Computed values

Formula; Case; Functional; Remark; Core-level Mo 3d5/2 binding energy (from the Fermi level, calibrated to one measured line) [eV]; Core-level Mo 3d5/2 binding-energy shift (relative to the substrate's own line) [eV]
clean Mo(110); "surface Mo atom (bonded to 10 Mo, and to O of the adsorbate; 0.1 Å above the adsorbate-free surface's top heavy atom; one of 2 alike) beside intact adsorbed acetylacetone (enol), areal coverage of 0.89 per square nanometer"; PBEsol ΔSCF on r2SCAN+rVV10 geometries; its lab check passed, but had no case like this; 227.89; -0.01